bixbyite In2O3 in Ia-3, Hf on In's site next to W on In's site | r2SCAN (remark: Hf_In–W_In(+4) may not be converged) | pair binding energy (Hf<sub>In</sub><sup>•</sup> + W<sub>In</sub><sup>•••</sup> ⇌ (Hf<sub>In</sub>-W<sub>In</sub>)<sup>••••</sup>, positive = bound) -0.93 eV
TiTa3Nb in C2/m, (010) surface, ending in TiTa3Nb over TiTa3Nb | r2SCAN | Δz of surface Ti (positive away from the slab center) 0.01 Å | Δz of surface Ta (positive away from the slab center) -0.14 Å | Δz of surface Nb (positive away from the slab center) -0.06 Å
HfS<sub>2</sub> (hafnium sulfide) in #227, niobium at the hafnium position (Nb<sub>Hf</sub>) | r2SCAN with HSE06 band edges | zero-phonon line (ZPL) for hole capture at q = 0 1.08 eV | Franck–Condon shift for hole capture at charge 0 0.34 eV | average phonon energy ⟨ħω⟩ for hole trapping at a defect of charge 0 34 meV | lower limit of the Huang-Rhys parameter for hole capture at q = 0 10.0 | classical energy barrier for hole capture by multiphonon emission at charge 0 0.41 eV | peak emission energy E<sub>em</sub> for hole capture at charge 0 (if radiative) 0.74 eV
β-Ga2O3 in C2/m, interstitial O next to interstitial O | HSE06 (remark: shallow levels aren't counted) | highest charge state in which the defect is stable 2 e
Ta<sub>3</sub>S<sub>5</sub> (tantalum sulfide) in #1, (01-1) slab, Ta-terminated, with 5 S beneath | r2SCAN | work function Φ 3.86 eV
SrIrP (strontium iridium phosphide) in #198, (110) slab, terminated by 2 Sr, with SrIrP beneath and, on the other side, SrIrP-terminated, with IrP beneath | r2SCAN | average surface energy 1.22 J m-2 | mean tensile surface stress τ (in-plane average) 0.1 N/m
Ba<sub>2</sub>ScO<sub>4</sub> (barium scandium oxide) in #139, neutral oxygen vacancy defect (Vac<sub>O</sub>), in the oxygen-rich limit, 4e position at fractional coordinates 0, 0, 0.16 | r2SCAN | formation energy before geometry optimization 1.48 eV | total moment difference (final − initial) -2 μB
CaCr(PO<sub>4</sub>)<sub>2</sub> in #12 | r2SCAN | magnetic moment per atom 0.00 μ_B/atom
AlN (aluminum nitride), iron at the aluminum position (Fe<sub>Al</sub>) | r2SCAN | E(+/0) - E<sub>VBM</sub> 0.35 eV | acceptor ionization energy (0/−) 3.13 eV; vs lab value: AlN (P63mc): defect level above the valence band = 3 eV (polycrystal, for Fe, acceptor, (-/0) transition, photoluminescence excitation spectroscopy)
BiCuF6 in R-3, (01-12) surface, ending in F over 2 F, from the bulk band edges | r2SCAN | electron affinity χ 7.38 eV
CaYPt<sub>4</sub>Si<sub>4</sub> (calcium yttrium platinum silicide) in #99, (001) slab, Ca-terminated, with Pt beneath and, on the other side, Si-terminated, with 2 Pt, Si and Y beneath | r2SCAN | average surface energy 1.38 J m-2 | mean tensile surface stress τ (in-plane average) -0.1 N/m
Bi<sub>2</sub>Se<sub>2</sub>S(0001) slab in #166, Se-terminated, with Bi beneath | r2SCAN+rVV10 | Δz of surface Se (positive away from the slab center) -0.01 Å